{"formula": "SiO₂(101) (α-cristobalite) with 4.9 F nm⁻²", "case": "ligand transfer F* + SnCl4 → Cl* + SnFCl3, which hands Cl to a top Si atom (originally bonded to 3 O and 1 F), 1.63 nm^2 surface supercell", "xc": "r2SCAN+rVV10", "length of the new Cl-Si bond in the product [Å]": 2.01}